| compound | system | functional | remark | E_seg relative to a substitutional site in bulk Mo (negative if bound) [eV] |
|---|---|---|---|---|
| Ru at the bcc Mo Σ3(110) twist grain boundary | substituting for Mo 1.2 Å from the boundary plane, one solute atom per 0.84 nm² | r2SCAN meta-GGA | this method missed its lab check | -0.42 |